{"formula": "Ir(C2H4)2(acac) adsorbed on Ir(211) precovered with 1.6 acac per nm²", "case": "1.82 nm² cell, acac: acetylacetonate", "xc": "rev-vdW-DF2", "remark": "the layer has a lower arrangement that the search missed; the search may have missed a lower arrangement of the layer", "shortest bond from adsorbate Ir to surface Ir [Å]": 2.67, "longest Ir-C bond length within the adsorbate [Å]": 2.19, "longest C-C bond length within the adsorbate [Å]": 1.51, "longest Ir-O bond length within the adsorbate [Å]": 2.16, "longest C-O bond length within the adsorbate [Å]": 1.29}